bare W(110) surface relative to amorphous SiO$_{2}$ with 4.1 OH nm⁻², initial uptake of tetrakis(dimethylamido)titanium with no inhibitor, precursor pressure of 10 Pa | transition-state theory on rev-vdW-DF2//r2SCAN+rVV10 (no better than guessing on published processes) (remark: this method missed its lab check on sticking probabilities; first steps on ideal surfaces, not a film's selectivity; one patch of a glass that a learned potential made; the slab has a lower form; this approach missed its lab check on selectivity; uptake on SiO2 may be too high; uptake on W(110) may be too high) | lg of the substrate-to-substrate uptake rate ratio, W(110) divided by SiO$_{2}$, T = 150 °C 0.0 | lg of the substrate-to-substrate uptake rate ratio, W(110) divided by SiO$_{2}$, T = 250 °C 0.4 | lg of the substrate-to-substrate uptake rate ratio, W(110) divided by SiO$_{2}$, T = 350 °C 1.8